| crystal | symmetry | theory | remark | highest Γ-point phonon frequency [cm-1] |
|---|---|---|---|---|
| Zn3Se2Te | Imm2 | DFT-PBEsol | without LO-TO splitting | 219 |